Compound  Symmetry  Case  Functional  Remark  Result
β-silicon nitride  -  B interstitial migration, path: the lowest for long-range travel along one line, charge -1  HSE06  a rival form or path lies close; not checked against measurements  minimum eigenvalue of ΔPij = Pij(saddle) − ⟨Pij(ground state)⟩, averaged over orientations, P being the elastic dipole tensor (positive for expansion) -21.4 eV; middle eigenvalue of ΔP = P_saddle − ⟨P_ground state⟩, with ⟨ ⟩ the average over orientations (positive for lattice expansion) 12.4 eV; maximum eigenvalue of the elastic dipole difference P_saddle − ⟨Pgs⟩, with ⟨ ⟩ the average over orientations (positive = expansive) 27.3 eV
charge-compensated Cd-doped tetragonal Hf0.5Zr0.5O2 (P42/nmc) with Cd on 6.25% of cation sites and vacancies on 3.12% of O sites  -  0 GPa, Hf15Zr15Cd2O62 quasirandom supercell, single configuration  LDA  not checked against measurements; the tetragonal cell is distorted, and is tetragonal only on average  mean optical dielectric constant 5.30
B at the Σ5 (210)[001] symmetric tilt grain boundary in bcc Mo  -  1.13 solute atoms per nm²  RPBE  the same calculation in r2SCAN missed its lab check  segregation energy at the most favorable segregation site, referenced to the lowest-energy bulk Mo site (negative means segregation is favorable) -3.00 eV
monoclinic ZrO2  P21/c  Ge on Zr's site next to interstitial O, charge -2, on the O site with 3 Zr at 2.05 to 2.16 Å, atom: Ge with 4 O at 1.80 to 1.84 Å, part of the defect  PBEsol ΔSCF on r²SCAN geometries  such values missed their lab check  Ge 2p core-level binding energy shift relative to substitutional Ge on the Zr site in charge state 0 0.01 eV
SiH(NMe2)3 adsorbed on amorphous HfO2 with 6.7 OH per nm²  -  coverage 0.84 per nm², intact  ωB97M-V//r²SCAN+rVV10  not checked against measurements; one small patch, and a learned potential made the glass  E_slab+ads − E_slab − E_ads,free -1.31 eV
HfCp2Me2 adsorbed on TiN(111), with a full layer of O in the places of the next N  -  coverage 1.08 per nm², intact  rev-vdW-DF2  an idealized termination; a bond of the surface opens  shortest bond length between an C atom of the adsorbate and an Ti atom of the surface 2.23 Å
gaseous Zr(OMe)4(OH2)  -  name: aquatetramethoxozirconium  ωB97M-V//ωB97X-D3(BJ)  not checked against measurements; the ion is at best metastable  adiabatic electron affinity (anion is a weakly bound complex of fragments) -0.37 eV; anion VDE (anion is a weakly bound complex of fragments) 1.44 eV
α-cristobalite SiO2(101) with 4.9 single silanols per nm²  -  etch step (*O)3SiH + H2O(g) → (*O)2SiH(OH) + *OH (H2O breaking the Si-O back bond), 1.63 nm² cell  HSE06-D3(BJ)//r²SCAN+rVV10  not checked against measurements  ΔE_ads before reaction (negative if bound) -0.64 eV; energy of the product relative to the separated reactants 0.45 eV; reaction energy from the separated reactants to the product, at the best site found -0.06 eV
bare W(110) versus amorphous Si3N4 with 4.3 NH2 and 4.3 NH per nm²  -  initial uptake of MoCl5 after the inhibitor benzaldehyde (100 Pa; a full layer wherever it stays), precursor at 10 Pa  transition-state theory on rev-vdW-DF2//r²SCAN+rVV10 (no better than guessing on published processes)  this method missed its lab check on sticking probabilities; first steps on ideal surfaces, not a film's selectivity; one patch of a glass that a learned potential made; the limits are for a further step that takes 1 s or no time; the slab has a lower form; this approach missed its lab check on selectivity; uptake on Si3N4 may be too high; uptake on W(110) may be too high  lower limit of log10 of the uptake-rate ratio W(110)/Si3N4 at 400 °C -3.8; lower limit of log10 of the uptake-rate ratio W(110)/Si3N4 at 550 °C -6.4; upper limit of the log10 uptake-rate ratio W(110)/Si3N4 at 400 °C -0.1; upper limit of the log10 uptake-rate ratio W(110)/Si3N4 at 550 °C 0.0
Σ77 (8-23)[11-2] symmetric tilt grain boundary in diamond-cubic Si  -  -  HSE06  not checked against measurements  work of separation 2.30 J m-2
amorphous InGaZnO4 (cooled at 3 K/ps)  -  O atom (bonded to 3 In and 1 Ga at 1.89 to 2.31 Å), defect-free, quenched sample 5  r²SCAN with semicore states  such values missed their lab check; a learned potential made the glass  oxygen-17 quadrupolar coupling C_Q 2.95 MHz
the reaction W(C2H5)F2* → WF2* + C2H5* on W(110)  -  -  harmonic transition-state theory on RPBE//rev-vdW-DF2  -  log10 of the forward rate coefficient in s⁻¹ at 200 °C 6.5; log10 of the forward rate coefficient in s⁻¹ at 300 °C 7.6; log10 of the forward rate coefficient in s⁻¹ at 400 °C 8.4; lg(k_rev/s⁻¹) at 300 °C, site-normalised, unit coverages 6.8
clean (001)-oriented C54 TiSi2 surface  -  Si atom (in C3H9Si; bonded to 3 C, and to Si of the surface) of reacted SiMe3Cl (split into C3H9Si (on Si and Ti) and Cl (on Ti)), coverage 0.64 × 10¹⁴ cm⁻²  r²SCAN on r²SCAN+rVV10 geometries  the thin slab distorts; the surface is metastable, as it has a lower form; other products may be lower  Bader atomic charge q(Si) in the electronic ground state 2.05 e; atoms-in-molecules (AIM) charge on Si with the core vacancy present and its charge counted 0.98 e; Bader electrons gained by the adsorbate upon core-hole creation (overestimates the charge transfer) 0.99
gaseous SiH3(OCH2CF3)  -  name: (2,2,2-trifluoroethoxy)silane  ωB97M-V//ωB97X-D3(BJ)  -  contribution of oxygen 2p atomic orbitals to the molecular orbital that loses an electron on vertical ionization 52 %; contribution of hydrogen 1s atomic orbitals to the molecular orbital that loses an electron on vertical ionization 28 %; contribution of carbon 2p atomic orbitals to the molecular orbital that loses an electron on vertical ionization 6 %; contribution of fluorine 2p atomic orbitals to the molecular orbital that loses an electron on vertical ionization 5 %; contribution of silicon 3p atomic orbitals to the molecular orbital that loses an electron on vertical ionization 4 %; r_rms of the orbital vacated on vertical ionisation 1.8 Å
GaN:Lu (16.7 cat%), layered hexagonal structure with the layers fixed flat  -  in-plane cell vectors of the wurtzite phase's (0001) plane scaled by +2% biaxial strain, one special quasi-random Ga40Lu8N48 cell  r²SCAN+rVV10  not checked against measurements  a-axis lattice constant 3.330 Å; c-axis lattice parameter 4.847 Å
clean (0001) facet of Ru  -  reaction HfI4 → HfI3* + I* at a full inhibitor layer of ethanol (bound by EtOH → C2H5O* + ½ H2; 5.7 per nm²), less one molecule per cell,, 10 Pa gas pressure, 1.57 nm² cell  transition-state theory on optB88-vdW//r²SCAN+rVV10  not checked against measurements; from a constrained structure, not a true saddle; the inhibitors move aside, over an unknown barrier; the rate leaves out the wait in a deeper state, so may be far too fast; the top may be a constrained point on the way into the layer; with estimated vibrations  Arrhenius Ea of the reaction from the adsorbed state at 250 °C 0.00 eV; log k (base 10, k in s⁻¹) for the surface reaction from the adsorbed state at 250 °C 12.0; log10 of the reverse rate constant in s⁻¹ at 250 °C -9.3; decadic logarithm of the reaction probability per incident molecule at 250 °C -1.0
amorphous indium gallium zinc oxide with an atomic ratio of In:Ga:Zn = 2:1:1  -  O atom (bonded to 2 Ga and 1 Zn at 1.86 to 1.95 Å), sample 4, generated by quenching, no defect introduced  r²SCAN  such values missed their lab check; a learned potential made the glass  oxygen-17 quadrupolar coupling C_Q 4.51 MHz; EFG asymmetry parameter η 0.31
vacant O site in amorphous In–Ga–Zn oxide (In:Ga:Zn = 4:1:1)  -  structure 5, 174 atoms per cell, EF = EC, μ = ½E(O2)  r²SCAN  a learned potential made the glass; not checked against measurements  ΔEf of the most stable configuration among the sites, q = 0 2.81 eV
amorphous indium gallium zinc oxide with an atomic ratio of In:Ga:Zn = 5:1:3  -  Zn atom (neighbours O at 1.95, 1.96 and 1.97 Å; nearest metal Zn at 2.69 Å; 1.88 Å from the defect) with the most spin in its sphere at an O vacancy (charge +1; the missing O was bonded to 3 In and 1 Zn; nearest metals Zn at 1.9 Å, In at 2.1 Å, In at 2.2 Å, In at 2.8 Å and Zn at 3.0 Å)  HSE06 on r²SCAN geometries  a learned potential made the glass; it may ionize in a larger cell; this form is never the stable one in HSE06  atomic s spin population ρs in the PAW sphere 0.057 electrons; atomic p spin population (PAW sphere) 0.047 electrons; d spin density integrated over the atom's PAW sphere 0.004 electrons
neutral N atom interacting with a neutral Ru atom in vacuum  -  lowest-lying state found, measured from the free-atom dissociation limit  scalar-relativistic r²SCAN  not checked against measurements  interatomic potential at 0.45 Å 846.6 eV; interatomic potential at 0.5 Å 628.5 eV; interatomic potential at 0.6 Å 351.6 eV; interatomic potential at 0.7 Å 191.5 eV; interatomic potential at 0.8 Å 102.6 eV; interatomic potential at 0.9 Å 54.07 eV
solid Mg2(dmamp)2(acac)2  -  molecular crystal, SG P-1, 1 f.u./primitive cell  r²SCAN+rVV10//rev-vdW-DF2  the same calculation in rev-vdW-DF2 missed its lab check on differences between like compounds; melting and decomposition are ignored  common logarithm of the equilibrium vapor pressure in Pa at 25 °C -6.4; common logarithm of the equilibrium vapor pressure in Pa at 100 °C -1.1; common logarithm of the equilibrium vapor pressure in Pa at 150 °C 1.3; common logarithm of the equilibrium vapor pressure in Pa at 200 °C 3.3; T_subl at p_sat = 1 Torr 442 K
zinc-blende SiC (3C, F-43m) with 3.7% Te substitution on the C sublattice (1.8×10²¹ dopants/cm³)  -  periodically repeated neutral dopants, lattice constants fixed at the undoped r2SCAN values, no SOC  HSE06 on r²SCAN geometries  not checked against measurements  calculated forbidden energy gap of the dopant-free host 2.224 eV
amorphous Ga2O3  -  O atom (bonded to 3 Ga; 2.88 Å from the defect) at an O vacancy holding one H (charge -1; as H on metal; the missing O was bonded to 3 Ga; nearest metals Ga at 1.3 Å, Ga at 1.8 Å, Ga at 2.5 Å, Ga at 3.0 Å and Ga at 3.1 Å)  r²SCAN  such values missed their lab check; a learned potential made the glass; metals trap two of the electrons, and in HSE06 such forms are almost never as stable as charge +1  oxygen-17 quadrupolar coupling C_Q 5.48 MHz; EFG asymmetry parameter η 0.33
neutral Li atom interacting with a neutral Ti atom in vacuum  -  lowest-energy electronic state found  scalar-relativistic r²SCAN  -  energy of the next electron configuration found above the lowest at 0.07 Å separation 0.98 eV; energy of the next electron configuration found above the lowest at 0.125 Å separation 0.49 eV; energy of the next electron configuration found above the lowest at 0.15 Å separation 0.29 eV; energy of the next electron configuration found above the lowest at 0.5 Å separation 0.66 eV; energy of the next electron configuration found above the lowest at 0.6 Å separation 0.48 eV; energy of the next electron configuration found above the lowest at 0.7 Å separation 0.83 eV
gaseous LuH2  -  name: lutetium dihydride  ωB97M-V without VV10//ωB97X-D3(BJ)  -  electric dipole moment 2.27 D
platinum (Pt)  Fm-3m, no. 225  free-standing 0.78 nm thick (100) film, at 300 K, for charge transport in the [011] direction in a slab of 4 atomic planes  PBEsol + non-self-consistent spin-orbit coupling  not checked against measurements  conductance per unit width in the ballistic limit (Fermi energy shifted by -0.2 eV) 12.4 G₀/nm; conductance per unit width in the ballistic limit (Fermi energy shifted by -0.1 eV) 12.8 G₀/nm; conductance per unit width in the ballistic limit (Fermi energy shifted by +0.1 eV) 13.2 G₀/nm; conductance per unit width in the ballistic limit (Fermi energy shifted by +0.2 eV) 11.3 G₀/nm
gas-phase dissociation NEt2⁻ → NEt⁻ + C2H5  -  parent molecule: diethylaminyl radical  ωB97M-V//ωB97X-D3(BJ)  not checked against measurements  ΔE of dissociation at 0 K 3.58 eV
CH2C(CH2)NCCHN on Ni-terminated delta-Ni2Si(100) (axes b < a < c)  -  -  optB88-vdW//rev-vdW-DF2  the same calculation in rev-vdW-DF2 missed its lab check  formation energy referenced to gas-phase CH4, NH3 and H2 6.38 eV
bare RuAl(110) surface  -  Ge atom (in ClGe; bonded to Cl, and to 2 Ru of the surface) of reacted GeCl4 (split into ClGe (on Ru) and 3 × Cl (on Al and Ru)), coverage 1.00 × 10¹⁴ cm⁻²  r²SCAN ΔSCF on r²SCAN+rVV10 geometries  its lab check passed, but had no case like this; a 3p hole stands in for the 3d one; other products may be lower  binding energy Eb of the germanium 3d5/2 level with respect to the Fermi energy after calibration to one experimental line 29.25 eV
amorphous ternary oxide containing indium and gallium in a mole ratio of 1 to 5  -  O atom (of a hydroxyl; neighbours Ga at 1.94 Å (which has 5 O), In at 2.18 Å (5 O); H at 0.965 Å; 0.96 Å from the defect) at interstitial H (charge -1; as a hydroxyl; nearest metals Ga at 2.4 Å, Ga at 2.7 Å, In at 2.7 Å, Ga at 2.9 Å and Ga at 3.6 Å)  LAK ΔSCF on r²SCAN geometries  a learned potential made the glass; metals trap two of the electrons, and in HSE06 such forms are almost never as stable as charge +1; includes a lasting rearrangement of the glass; without the cell's charged background, about 0.2 eV higher per unit of positive charge  O 1s core-level binding energy shift relative to the O average in the defect-free film 0.92 eV
amorphous In-Zn oxide (In:Zn = 1:2)  -  Zn atom (bonded to 4 O; to 5 O without the defect; 2.10 Å from the defect) at an O vacancy (charge 0; the missing O was bonded to 2 In and 2 Zn; nearest metals In at 2.0 Å, Zn at 2.0 Å, Zn at 2.1 Å, In at 2.4 Å and Zn at 3.4 Å)  LAK on r²SCAN geometries  such values missed their lab check; a learned potential made the glass; it may ionize in a larger cell  ⁶⁷Zn quadrupole coupling constant (C_Q) 28.7 MHz
pristine rutile TiO2(110) after substitution of 2 F for each of 0.9 O/nm²  -  reaction O(surface) + F2(g) → 2 F(surface) + 1/2 O2(g), 1.15 nm² slab cell  HSE06//r²SCAN+rVV10  not checked against measurements; a rebuilt layer, which a real surface needn't reach; sensitive to the slab's thickness  mean differential reaction energy over the range from zero to this coverage -5.02 eV